amorphous HfO2 on an amorphous In2O3 substrate, O atom (bonded to 1 H at 0.97 Å and 2 In at 2.10 to 2.22 Å; bonded to the added H; 5.8 Å into the amorphous In2O3 from the interface) at an O vacancy with added 2 H (charge +4; 5.2 Å into the amorphous In2O3 from the interface) in a stack; HSE06 ΔSCF (remark: atoms' shifts narrowly missed their lab check; one small model of the interface; includes a wider rearrangement of the stack; an unsure alignment; the passivant doesn't stay bonded at the defect); O 1s binding energy shift relative to the average inside the defect-free amorphous In2O3 1.89 eV
zirconium disilicide (ZrSi2) [Cmcm], one Cl atom captured by the Si monovacancy, lowest-energy Si site; PBEsol on rescaled r²SCAN geometries (remark: not checked against measurements; includes the vacancy's move to another kind of site); common logarithm of the vacancy content per matrix atom that puts half of the Cl in Cl–vacancy complexes at 100 °C -51.7; common logarithm of the vacancy content per matrix atom that puts half of the Cl in Cl–vacancy complexes at 400 °C -28.7; common logarithm of the vacancy content per matrix atom that puts half of the Cl in Cl–vacancy complexes at 800 °C -18.1
NH2NH adsorbed on Mo(110) precovered with 1.1 PhMe per nm², 1.75 nm² cell; optB88-vdW//rev-vdW-DF2 (remark: the same calculation in rev-vdW-DF2 missed its lab check on clean surfaces; the clean surface's cell may differ in width); weakening of adsorption relative to the clean surface (positive if weaker) 0.14 eV
gaseous SnO(OH)2, name: dihydroxooxotin; binary-encounter-Bethe (BEB) theory on Hartree-Fock orbitals with an ωB97M-V threshold (remark: this method missed its lab check); peak electron-impact TICS 8.22 Å²
Al7BN8 [Cm], Nb on Al's site, an ordered alloy, on the 4b site with 4 N neighbours at a mean 1.90 Å, with the pure elements as reservoirs; HSE06 hybrid DFT (remark: a hybrid suits this metal reservoir poorly; not checked against measurements); midgap formation energy 2.27 eV; stable charge state q at midgap EF 2 e; E_form at the VBM (q = +2) -2.78 eV; E_form at the VBM (q = +1) 0.04 eV; E_form at the VBM (q = 0) 3.47 eV; E_form at the VBM (q = -1) 7.61 eV
beta-Si3N4 [P63/m], C on N's site next to Si on N's site, charge -1, spin 1/2, on the N site with 3 Si at a mean 1.73 Å and the N site with 3 Si at a mean 1.73 Å, about C1 symmetry, nucleus: Si with 4 N at 1.69 to 1.74 Å, 3.05 Å from the atom with the most spin; r²SCAN on HSE06 geometries (remark: this charge is never the stable one; the isotropic part lacks core polarization); isotropic hyperfine interaction with the ²⁹Si nucleus -57.2 MHz; ²⁹Si anisotropic hyperfine parameter b (with A∥ = a + 2b) -2.41 MHz
aqueous cleavage of the Si-O bond of Si(CH3)2-O in the ring Si(CH3)2O(SiH2O)3 (a cluster model of a low-k organosilicate) by water (helped by H3PO4), explicit solvation by 3 extra waters, 1 molar etchant, direct channel, not via an adduct; LC-ωPBE-D3(BJ)/SMD//B3LYP-D4 (remark: this method missed its lab check); activation free energy at 25 °C (largest rise from the reactants or any earlier minimum) 98.7 kJ/mol; log10 of the Eyring rate constant per bond (s⁻¹) at 25 °C and 1 M etchant -4.5
a-InZnO (In:Zn = 2:1), In atom (with a share of the trapped electrons; neighbours O at 2.11, 2.13 and 2.25 Å; nearest metal In at 2.80 Å; 1.73 Å from the defect) at an O vacancy (charge 0; the missing O was bonded to 3 In; nearest metals In at 1.7 Å, In at 2.3 Å, In at 2.5 Å, In at 3.0 Å and In at 3.2 Å); LAK on r²SCAN geometries (remark: such values missed their lab check, which had only other elements; a learned potential made the glass; the structure isn't a minimum in HSE06); C_Q(¹¹⁵In) -286 MHz; asymmetry parameter of the nuclear quadrupole interaction 0.68
SnO2 in the amorphous state, reaction Sn-O + NH3 → Sn-NH2 + H-O of one molecule with one Sn-O bond, for the bond that gave the lowest TS in the search; r²SCAN+rVV10 (remark: barely checked against measurements; a learned potential made the glass; probably about 0.2 eV too low, to judge by coupled cluster on molecules; the search is unsure in glasses with a metal; the attacked bond doesn't fully break; includes the molecule's move from another atom, where it may react more easily); activation energy relative to the molecule's lowest-energy state next to the bond 0.47 eV
amorphous Nb2O5, reaction Nb-O + HBr → Nb-Br + H-O of one molecule with one Nb-O bond, lowest found in a search over such bonds; rev-vdW-DF2 on r²SCAN+rVV10 geometries (remark: the same calculation in r2SCAN+rVV10 missed its lab check on reaction energies; a learned potential made the glass; the search is unsure in glasses with a metal; the attacked bond doesn't fully break); E(product) − E(empty glass) − E(free molecule) -0.98 eV
the reaction Cu(P(CH3)3)(acac)* → Cu(P(CH3)3)* + acac* on Al-terminated θ-CuAl2(001) precovered with 16.4 H per nm², 1.83 nm² cell, acac: acetylacetonate; r²SCAN+rVV10//rev-vdW-DF2 (remark: the same calculation in rev-vdW-DF2 missed its lab check on clean surfaces' barriers; the surface itself rearranges; the layer rearranges into a higher form than its reference, and a lower one may exist; may include a further rebuilding of the surface; further bonds break past the saddle); transition-state energy referenced to the vapour-phase reactant -2.65 eV
a-InGaO (In:Ga = 1:1), Ga atom (bonded to 4 O and 1 H; to 4 O without the defect; 2.00 Å from the defect) at interstitial H (charge -1; as H on metal; nearest metals Ga at 1.7 Å, Ga at 2.0 Å, In at 3.1 Å, In at 3.1 Å and In at 3.3 Å); LAK on r²SCAN geometries (remark: such values missed their lab check; a learned potential made the glass; usually not the lowest form at this charge); ⁷¹Ga C_Q 20.9 MHz